According to DFT-r2SCAN, MgRh2P2 (space group I4/mmm) has a (ρλ)_max (worst transport axis) of 45.0 ×10⁻¹⁶ Ω m².

According to r2SCAN shifted to the HSE06 gap, Dion–Jacobson RbCa$_2$Nb$_3$O$_{10}$ has a threshold energy for direct absorption of 1 per micrometer of 4.22 eV, a calculated absorption onset relative to the band gap of 1.21 eV, a threshold energy for direct absorption of 10 per micrometer of 5.15 eV, an α at 589 nm (direct transitions only) of 0.00 per μm and an ideal solar cell efficiency for a 0.5 μm thick absorber with direct absorption only of 0.0 %.

At the DFT-r2SCAN level, LiY(CO$_3$)$_2$ (space group C2/c, #15) shows a distance to the convex hull of 0.0 meV atom⁻¹, a cohesive energy of 6.11 eV per atom and a D$_{calc}$ of 3.50 g/cm³.

According to r2SCAN+U, monoclinic Li$_3$CrF$_6$ has an effective valence band density of states (300 K) of 1.1e+21 cm^-3, an E(VB) − E(VB−1) in the spin channel of the valence-band maximum of 0.00 eV and an absolute energy difference between the majority- and minority-spin VBMs of 2.14 eV.

At the DFT-r2SCAN level, HfNi$_4$Rh (space group F-43m, #216) shows a volume per atom of 12.4 Å^3/atom.

According to DFT-r2SCAN, Sn$_2$OF$_2$ (space group P4$_2$/nmc, #137) has a density-of-states mass of conduction electrons of 1.4 m₀, a conduction band effective density of states N$_c$ at room temperature of 4e+19 cm^-3, an energy separation between the two lowest conduction bands of 0.00 eV, a hole effective mass m$_p$* of 1.5 m₀, a hole DOS effective mass of 2.5 m₀ and an effective valence band density of states (300 K) of 9.9e+19 cm^-3.

At the r2SCAN with spin–orbit coupling level, Sr$_2$Si$_2$Se$_5$ (space group P2$_1$/c, #14) shows a spin splitting of the valence band of 0.00 meV, a valence-band linear Rashba/Dresselhaus spin-splitting coefficient of 0.00 eV Å, a magnitude of the conduction-band spin splitting of 0.00 meV and a coefficient α of the linear-in-k spin splitting in the conduction band of 0.00 eV Å.

At the DFT-HSE06 level, C$_{10}$H$_{14}$CuN$_4$O$_{12}$ (space group P-1, #2) shows a calculated band gap E$_g$ of 4.27 eV.

According to DFT-HSE06, C$_2$H$_{12}$FFeN$_6$O$_8$S$_2$ (space group C2/c, #15) has a calculated band gap E$_g$ of 3.27 eV.

According to DFT-r2SCAN, ScAgZnIn (space group F-43m, #216) has an avg. Bader charge (Sc) of 1.47 e, an avg. Bader charge (Ag) of -0.88 e, an avg. Bader charge (Zn) of -0.50 e and an avg. Bader charge (In) of -0.08 e.

At the DFT-r2SCAN level, Ti$_3$GaO (space group Cmcm, #63) shows a real part of the dielectric function at 633 nm of 2.6 and an absorptive part ε$_2$ of the complex permittivity for 633 nm light of 21.

According to DFT-r2SCAN, CsV$_2$OS$_2$ (space group P4/mmm, #123) has a bare intraband plasma frequency ħω_p of 1.73 eV, a lowest of the three principal unscreened plasma energies of 0.01 eV, an energy of the lowest-lying plasmon of 0.78 eV, an onset of interband transitions of 1.98 eV, a width of the transparency window above the plasmon of 1.20 eV and a total solar absorptance of an opaque surface of 78 %.

According to r2SCAN+rVV10, La6Si2BiTe3 (space group C2/m) has a bare intraband plasma frequency ħω_p of 2.55 eV, a lowest of the three principal unscreened plasma energies of 2.38 eV, an energy of the lowest-lying plasmon of 0.67 eV, an onset of interband transitions of 0.69 eV, a width of the transparency window above the plasmon of 0.02 eV and a total solar absorptance of an opaque surface of 65 %.

According to DFT-r2SCAN, VMo14Cr (space group P4/mmm) has a plasma frequency of 6.57 eV, a root-mean-square Fermi velocity of 6.86 ×10⁵ m/s, a resistivity–mean free path product (ρλ) of 8.77 ×10⁻¹⁶ Ω m², a minimum plasma energy ħω_p of 6.53 eV, a max. plasma freq. of 6.60 eV and a product of bulk resistivity and mean free path (ρ$_{0λ}$) along the optimal axis of 8.71 ×10⁻¹⁶ Ω m².

According to DFT-r2SCAN, MgHf$_2$C (space group R-3m, #166) has a volume per atom of 18.0 Å^3/atom.

According to r2SCAN+rVV10 shifted to the HSE06 gap, Sr2USe4 (space group Pbam) has a refractive index in the long-wavelength limit of 2.28, an ε$_∞$ of 5.18, a n(589 nm) of 2.39, an optical birefringence (λ → ∞) of 0.071, a birefringence Δn at 589 nm of 0.114 and a threshold energy for direct absorption of 1 per micrometer of 2.79 eV.